Calculated properties

We ran r²SCAN on Ba2 Ga1 Pd4 Zn3 (P-4m2, no. 115) and found that its density of electronic states g(E) within roughly 0.2 eV on either side of the Fermi level is 0.459 states/eV per atom. When CaMn2C2 (Fddd) (no spin) is calculated with optB88-vdW, the density of electronic states g(E) within roughly 0.2 eV on either side of the Fermi level is 1.106 states/eV per atom. We ran vdW-DF3-opt2 on Ru3 V5 (P4/mmm, no. 123) (+1.5% biaxial strain in the (001) plane) and found that its density of electronic states g(E) within roughly 0.2 eV on either side of the Fermi level is 1.144 states/eV per atom. We ran HSE06 on LuZrInAl (P4mm) (on the lattice of HfZrInAl) and found that its density of electronic states g(E) within roughly 0.2 eV on either side of the Fermi level is 0.615 states/eV per atom and its Fermi-surface average of v_F is 4.092 10⁵ m/s. When Co2Pt (P-3m1) (-1% biaxial strain in the (0001) plane) is calculated with PBEsol+SOC, the density of electronic states g(E) within roughly 0.2 eV on either side of the Fermi level is 0.852 states/eV per atom, the maximum local spin moment is 1.735 μ_B and the maximum magnitude of the site-projected orbital moment is 0.084 μ_B. We ran r²SCAN on Fe1 Mg1 Sc2 (P4/mmm, no. 123) and found that its density of electronic states g(E) within roughly 0.2 eV on either side of the Fermi level is 0.328 states/eV per atom, its Poisson's ratio from the Hill-averaged bulk and shear moduli is 0.242, its isotropic aggregate V_P is 5.949 km/s, its S-wave velocity of the polycrystalline material is 3.470 km/s and its Θ_D (elastic) is 427.4 K. When FePdS2 (P-6m2) (-3% uniaxial strain along [0001]) is calculated with OFR2, the density of electronic states g(E) within roughly 0.2 eV on either side of the Fermi level is 0.765 states/eV per atom, the Fermi-surface average of v_F is 2.657 10⁵ m/s, the spin polarisation in the vicinity of the Fermi level is -22.60 % and the maximum local spin moment is 0.885 μ_B. When As1 Se1 U1 (I4/mmm, no. 139) is calculated with HSE06, the density of electronic states g(E) within roughly 0.2 eV on either side of the Fermi level is 0.286 states/eV per atom, the spin polarisation in the vicinity of the Fermi level is 61.21 % and the maximum local spin moment is 2.441 μ_B. When As1 Se1 U1 (ZrSiS type, P4/nmm) is measured, the ordered moment is 1.5 μB (for U). We ran GGA-PBEsol on Au1 H6 In1 Rb2 (I4/mmm, no. 139) and found that its density of electronic states g(E) within roughly 0.2 eV on either side of the Fermi level is 0.135 states/eV per atom. We ran GGA-PBEsol on Cd1 Ni3 (Pmm2, no. 25) (on the lattice of Ni3Ag) and found that its density of electronic states g(E) within roughly 0.2 eV on either side of the Fermi level is 1.298 states/eV per atom, its Fermi-surface average of v_F is 2.000 10⁵ m/s, its spin polarisation in the vicinity of the Fermi level is -46.66 % and its maximum local spin moment is 0.328 μ_B. When inverse perovskite Sc3InN (at 3 GPa) is calculated with WC, the density of electronic states g(E) within roughly 0.2 eV on either side of the Fermi level is 0.450 states/eV per atom. When L12 Cu3Au is calculated with GGA-PBEsol, the density of electronic states g(E) within roughly 0.2 eV on either side of the Fermi level is 0.289 states/eV per atom, the polycrystalline shear modulus in the Voigt-Reuss-Hill approximation is 54.71 GPa, the Young's modulus (Voigt–Reuss–Hill average) is 148.1 GPa, the elastic modulus C11 is 210.9 GPa, the elastic modulus C12 is 146.8 GPa and the elastic modulus C44 is 78.24 GPa. Measurements on Cu3Au (Pm-3m) find a C11 of 187 GPa (L1_2, single crystal, 298 K), a C12 of 138.3 GPa (fcc, single crystal, ordered) and a C44 of 68 GPa (L1_2, single crystal, 298 K). Measurements on Cu3Au (fcc, Fm-3m) find a Young's modulus of 114.74 GPa (polycrystal). When Cr1 Ge1 Ni6 (P4/mmm, no. 123) is calculated with MS0, the density of electronic states g(E) within roughly 0.2 eV on either side of the Fermi level is 0.788 states/eV per atom, the spin polarisation in the vicinity of the Fermi level is 8.28 % and the maximum local spin moment is 2.414 μ_B. When Br2 Cl4 K1 Mo1 Rb1 (C2, no. 5) (-1.2% uniaxial strain along [001]) is calculated with GGA-PBEsol, the density of electronic states g(E) within roughly 0.2 eV on either side of the Fermi level is 0.588 states/eV per atom, the spin polarisation in the vicinity of the Fermi level is 100 %, the maximum local spin moment is 1.424 μ_B, the strain energy per atom is 0.225 meV/atom and the uniaxial stress (+ tensile, − compressive) is -0.206 GPa. When Cu1 Ti1 Zr2 (P4mm, no. 99) (on the lattice of TiMo2Cu) is calculated with r²SCAN, the density of electronic states g(E) within roughly 0.2 eV on either side of the Fermi level is 1.074 states/eV per atom and the Fermi-surface average of v_F is 3.271 10⁵ m/s. We ran optB86b-vdW on Fe1 Ni2 Ti1 (I4/mmm, no. 139) and found that its density of electronic states g(E) within roughly 0.2 eV on either side of the Fermi level is 0.654 states/eV per atom, its Fermi-surface average of v_F is 3.302 10⁵ m/s, its spin polarisation in the vicinity of the Fermi level is -49.06 % and its maximum local spin moment is 2.006 μ_B.